Simulation summary

U3Si in I4/mcm; r²SCAN+rVV10; U spin magnetic moment m_s 0.51 Bohr magnetons